PBEsol gives the rhombohedral Ag4CuS2(0001) surface in R-3m (7.1 Å thick layer) a surface energy of 0.18 J m-2. r²SCAN gives Sc6Pd2GaSn3 in I4mm a ΔE_f of -0.70 eV atom⁻¹. HSE06 predicts that the rhombohedral ordered Mg0.2Cd0.2Hg0.6S(11-20) surface in R3m (8.3 Å thick layer) has an average distance from each atom to its closest neighbor of 2.457 angstrom, a height difference between the highest and lowest nuclei in the film of 6.732 angstrom and a smallest interatomic separation of 2.384 angstrom. vdW-DF-cx gives LuWN3 in R3c (remark: doubtful: it includes the strain energy of another functional's geometry) a ΔE_f of -1.38 eV atom⁻¹.